- MoSbO4 [I4_1md, No. 109]: r²SCAN+U computed Eg 0.18 eV
- W2O5I2 [C2/c]: r²SCAN+D4 density 6.43 g/cc, signed distance to the hull of all other phases (positive above) 16 meV per atom
- Ga2TaO3 [P1, No. 1]: DFT-r2SCAN V/N 13.9 A^3/atom
- GaNbO3 [Pc, No. 7]: DFT-r2SCAN density 5.32 g/cc, signed distance to the hull of all other phases (positive above) 20 meV per atom, cohesive energy Ec 5.92 eV atom⁻¹